Calculated properties

amorphous InGaZnO4, Ga atom (bonded to 4 O; 2.73 Å from the defect) at interstitial H (charge +1; as a hydroxyl; nearest metals In at 2.5 Å, In at 2.7 Å, Ga at 2.7 Å, Ga at 2.9 Å and In at 3.1 Å)
functional: LAK on r2SCAN geometries
remark: such values missed their lab check; a learned potential made the glass
gallium-71 quadrupolar coupling C_Q: 9.3 MHz

amorphous In-Ga-Zn oxide (In:Ga:Zn = 1:3:6), Ga atom (bonded to 4 O; 3.52 Å from the defect) at an O vacancy holding two H (charge +2; as one H on metal and a hydroxyl; the missing O was bonded to 1 In, 1 Ga and 2 Zn; nearest metals Ga at 1.9 Å, Zn at 2.0 Å, Zn at 2.2 Å, In at 3.1 Å and Ga at 3.5 Å)
functional: r2SCAN
remark: such values missed their lab check; a learned potential made the glass
gallium-71 quadrupolar coupling C_Q: 20.8 MHz
electric-field-gradient (EFG) asymmetry η: 0.51

amorphous In-Ga-O with In:Ga = 1:1, Ga atom (bonded to 4 O at 1.81 to 1.85 Å), pristine structure from quench run 4
functional: LAK on r2SCAN geometries
remark: such values missed their lab check; a learned potential made the glass
gallium-71 quadrupolar coupling C_Q: 12.6 MHz

amorphous Ga-Zn oxide (Ga:Zn = 5:1), Ga atom (bonded to 5 O; 3.66 Å from the defect) at interstitial H (charge +1; as a hydroxyl; nearest metals Zn at 2.4 Å, Ga at 2.6 Å, Ga at 2.6 Å, Zn at 2.8 Å and Zn at 2.8 Å)
functional: LAK on r2SCAN geometries
remark: such values missed their lab check; a learned potential made the glass; the sign means little, as η is near 1
gallium-71 quadrupolar coupling C_Q: -7.9 MHz

amorphous In-Ga-O with In:Ga = 1:5, Ga atom (bonded to 5 O; 2.55 Å from the defect) at interstitial H (charge +1; as a hydroxyl; nearest metals Ga at 2.3 Å, Ga at 2.6 Å, Ga at 2.6 Å, Ga at 2.7 Å and Ga at 2.9 Å)
functional: r2SCAN
remark: such values missed their lab check; a learned potential made the glass; the sign means little, as η is near 1
gallium-71 quadrupolar coupling C_Q: 11.2 MHz
electric-field-gradient (EFG) asymmetry η: 0.96

a-InGaZnO (In:Ga:Zn = 1:3:2), Ga atom (neighbours O at 1.81, 1.83 and 1.88 Å; H at 1.56 Å; nearest metal Ga at 3.02 Å; 1.56 Å from the defect) at an O vacancy holding one H (charge +1; as H on metal; the missing O was bonded to 2 Ga and 1 Zn; nearest metals Ga at 1.7 Å, Zn at 1.9 Å, Ga at 2.1 Å, Ga at 2.9 Å and In at 3.5 Å)
functional: r2SCAN
remark: such values missed their lab check; a learned potential made the glass
gallium-71 quadrupolar coupling C_Q: -15.2 MHz
electric-field-gradient (EFG) asymmetry η: 0.69

a-InGaZnO (In:Ga:Zn = 1:1:2), Ga atom (bonded to 4 O; 3.96 Å from the defect) at interstitial H (charge -1; as H on metal; nearest metals Ga at 1.6 Å, Ga at 2.4 Å, In at 2.4 Å, Zn at 2.5 Å and Zn at 3.2 Å)
functional: HSE06 on r2SCAN geometries
remark: such values missed their lab check; a learned potential made the glass; usually not the lowest form at this charge
gallium-71 quadrupolar coupling C_Q: -25.6 MHz

amorphous Ga-Zn-O with Ga:Zn = 2:1, Ga atom (bonded to 4 O; 3.49 Å from the defect) at an O vacancy holding one H (charge -1; as H on metal; the missing O was bonded to 2 Ga and 1 Zn; nearest metals Ga at 1.3 Å, Ga at 2.0 Å, Zn at 2.1 Å, Ga at 3.1 Å and Ga at 3.3 Å)
functional: r2SCAN
remark: such values missed their lab check; a learned potential made the glass; metals trap two of the electrons, and in HSE06 such forms are almost never as stable as charge +1
gallium-71 quadrupolar coupling C_Q: -9.9 MHz
electric-field-gradient (EFG) asymmetry η: 0.76